Calculated properties

Compound & Space group & System & Theory & Remark & γ_surf [J/m²] & experiment \\
\hline
ordered ZnSe₀.₈Te₀.₂(112̄0) & R3m & 6.0 Å film & LDA & - & 0.5 & - \\
Mn₃Ir(0001) & P6₃/mmc & 4.0 Å film & PBEsol & doubtful & 2.9 & - \\
MoP(112̄0) & P6̄m2 & 8.1 Å film & PBE & - & 2.4 & - \\
B31 NiSi(1 0 0) & - & 10.1 Å film & PBEsol & doubtful: it includes the strain energy of another functional's geometry & 2.4 & - \\
thortveitite-type Cd₂As₂O₇(1 1 0) & C2/m & 5.6 Å film & PBE+D3 & - & 0.7 & - \\
Rh3Si2 & P-3m1 & (0001) surface, 5.0 Å film & PBEsol & - & 1.9 & - \\
VPtNi(1 1 0) & Pmmm & 6.4 Å film & PBE & doubtful: it includes the strain energy of another functional's geometry & 2.2 & - \\
15R-ZnS(112̄0) & - & 7.6 Å film & PET-OMat-S+D3(BJ) (machine-learned potential) & - & 0.7 & - \\
fcc Ti(0 0 1) & - & 10.3 Å film & PBE & - & 1.6 & Ti (P63/mmc): mean surface energy 1.7 J/m² \\
In₂AlP₂As(112̄0) & P3m1 & 6.1 Å film & PET-OMAD-S+D3(BJ) (machine-learned potential) & - & 1.0 & - \\
YNiC2 & Amm2 & (010) surface, 9.0 Å film & LDA & doubtful: it includes the strain energy of another functional's geometry & 2.6 & - \\
ferroelectric LiNbO3 & R3c & (11-20) surface, 7.7 Å film & SevenNet-l3i5 (machine-learned potential) & - & 0.9 & - \\